First-principles data

Mg4In4Al [Cm]; PBEsol; energy of formation -0.05 eV/atom
Fe3CoPt2 [C2/m]; PBEsol; energy of formation -0.11 eV/atom
ordered LaP0.5As0.5 [Fd-3m]; PET-OMat-S (machine-learned potential); energy of formation -1.57 eV/atom
Ga3Al2N4P [R3m]; PET-OMAD-S (machine-learned potential); energy of formation -0.74 eV/atom
NiWSb2 [P63/mmc]; r2SCAN; energy of formation 0.23 eV/atom
YPt4Ag [F-43m]; HSE06; energy of formation -0.85 eV/atom
Al3Y3AgCuZn [P-6]; PBEsol; energy of formation -0.49 eV/atom
ordered MoS0.5Se1.5 [P3m1]; r2SCAN+D3(BJ); energy of formation -0.82 eV/atom
FeNiSe [P-3m1]; rev-vdW-DF2; energy of formation -0.09 eV/atom
Ba2NbIrO6 [Fm-3m]; LDA; energy of formation -2.81 eV/atom
rubidium germanium trichloride (RbGeCl3) [R-3]; LDA (remark: doubtful: it includes the strain energy of another functional's geometry); energy of formation -1.39 eV/atom
SrNiAgSi [R3m]; r2SCAN; energy of formation -0.29 eV/atom
In2GeO2 [I4/mmm]; PBEsol; energy of formation -0.70 eV/atom
Hf3Zr3CoSb2 [P-62m]; HSE06 (remark: doubtful: it includes the strain energy of another functional's geometry); energy of formation -0.59 eV/atom
Zr5Cu3 [P4/mmm]; MACE-MPA-0 (machine-learned potential); energy of formation -0.13 eV/atom
ZrGaSn2 [I4/mmm]; PET-OMAD-S (machine-learned potential); energy of formation -0.35 eV/atom